Calculated properties

Q: What does r²SCAN give for an H atom (neighbours Ga at 1.63 Å (which has 3 O), Zn at 1.75 Å (3 O); nearest O at 2.68 and 2.74 Å) at interstitial H (charge -1; as H on metal; nearest metals Ga at 1.6 Å, Zn at 1.7 Å, In at 3.3 Å, Ga at 3.4 Å and In at 3.4 Å) in low-density amorphous InGaZnO₄ (5.24 g/cm³) (remark: such values missed their lab check, which had only other elements; a learned potential made the glass; usually not the lowest form at this charge)?
A: The ²H quadrupolar coupling constant (C_Q) is 0.053 MHz and the quadrupole asymmetry parameter η is 0.75.

Q: What does HSE06 on r2SCAN geometries give for an H atom (neighbours In at 1.89 Å (which has 5 O), In at 2.04 Å (5 O); nearest O at 2.60 and 2.61 Å) at interstitial H (charge -1; as H on metal; nearest metals In at 1.9 Å, In at 2.0 Å, In at 2.9 Å, In at 3.1 Å and In at 3.1 Å) in In₂O₃ in the amorphous phase (remark: such values missed their lab check, which had only other elements; a learned potential made the glass; usually not the lowest form at this charge)?
A: The ²H quadrupolar coupling constant (C_Q) is 0.037 MHz and the quadrupole asymmetry parameter η is 0.67.

Q: What does HSE06 on r2SCAN geometries give for an H atom (neighbours Zn at 1.91 Å (which has 4 O), In at 1.93 Å (5 O), In at 2.08 Å (6 O); nearest O at 2.45 and 2.46 Å) at interstitial H (charge -1; as H on metal; nearest metals Zn at 1.9 Å, In at 1.9 Å, In at 2.1 Å, In at 3.2 Å and In at 3.3 Å) in amorphous 2:2:1 indium-gallium-zinc oxide (remark: such values missed their lab check, which had only other elements; a learned potential made the glass; usually not the lowest form at this charge)?
A: The ²H quadrupolar coupling constant (C_Q) is -0.034 MHz and the quadrupole asymmetry parameter η is 0.84.

Q: What does LAK on r2SCAN geometries give for an H atom (of a hydroxyl; nearest O at 0.972 and 2.05 Å; its O has In at 2.18 Å (which has 6 O), In at 2.30 Å (6 O), In at 2.42 Å (5 O)) at interstitial H (charge -1; as a hydroxyl; nearest metals In at 2.7 Å, In at 2.8 Å, In at 2.9 Å, In at 3.0 Å and Zn at 3.1 Å) in amorphous 3:1:1 indium-gallium-zinc oxide (remark: such values missed their lab check, which had only other elements; a learned potential made the glass; metals trap two of the electrons, and in HSE06 such forms are almost never as stable as charge +1; includes a lasting rearrangement of the glass)?
A: The ²H quadrupolar coupling constant (C_Q) is 0.274 MHz and the quadrupole asymmetry parameter η is 0.03.

Task: estimate the r²SCAN result for an H atom (of a hydroxyl; nearest O at 0.989 and 1.69 Å; its O has Ga at 1.91 Å (which has 5 O), Zn at 2.02 Å (4 O)) at interstitial H (charge -1; as a hydroxyl; nearest metals Zn at 2.3 Å, Ga at 2.4 Å, Zn at 2.7 Å, In at 2.8 Å and Ga at 2.8 Å) in amorphous 3:1:2 indium-gallium-zinc oxide (remark: such values missed their lab check, which had only other elements; a learned potential made the glass; it may ionize in a larger cell; metals trap two of the electrons, and in HSE06 such forms are almost never as stable as charge +1; includes a lasting rearrangement of the glass).
Answer: ²H quadrupolar coupling constant (C_Q) 0.220 MHz and quadrupole asymmetry parameter η 0.03

Task: estimate the r²SCAN result for an H atom (neighbours In at 1.96 Å (which has 4 O), In at 2.26 Å (5 O), In at 2.35 Å (5 O); nearest O at 2.69 and 2.74 Å) at an O vacancy holding one H (charge +1; as H on metal; the missing O was bonded to 4 In; nearest metals In at 2.2 Å, In at 2.2 Å, In at 2.3 Å, In at 2.3 Å and In at 3.4 Å) in amorphous In-Ga-Zn oxide (In:Ga:Zn = 10:1:1) (remark: such values missed their lab check, which had only other elements; a learned potential made the glass).
Answer: ²H quadrupolar coupling constant (C_Q) 0.024 MHz and quadrupole asymmetry parameter η 0.52

Q: What does LAK on r2SCAN geometries give for an H atom (neighbours Zn at 1.69 Å (which has 3 O), Zn at 1.70 Å (3 O), In at 2.44 Å (5 O); nearest O at 2.94 and 3.05 Å) at an O vacancy holding two H (charge +2; as one H on metal and a hydroxyl; the missing O was bonded to 1 In and 3 Zn; nearest metals Zn at 1.9 Å, Zn at 1.9 Å, In at 2.4 Å, Zn at 2.5 Å and Zn at 3.0 Å) in amorphous oxide of In and Zn in the atomic ratio 1:3 (remark: such values missed their lab check, which had only other elements; a learned potential made the glass; the sign means little, as η is near 1)?
A: The ²H quadrupolar coupling constant (C_Q) is -0.044 MHz and the quadrupole asymmetry parameter η is 0.95.

Q: What does LAK on r2SCAN geometries give for an H atom (of a hydroxyl; nearest O at 1.033 and 1.43 Å; its O has Zn at 1.98 Å (which has 3 O), Zn at 2.05 Å (5 O), Ga at 2.26 Å (4 O)) at interstitial H (charge -1; as a hydroxyl; nearest metals Zn at 2.3 Å, Zn at 2.4 Å, Ga at 2.6 Å, Ga at 2.6 Å and Ga at 2.9 Å) in amorphous oxide of Ga and Zn in the atomic ratio 1:2 (remark: such values missed their lab check, which had only other elements; a learned potential made the glass; metals trap two of the electrons, and in HSE06 such forms are almost never as stable as charge +1)?
A: The ²H quadrupolar coupling constant (C_Q) is 0.125 MHz and the quadrupole asymmetry parameter η is 0.06.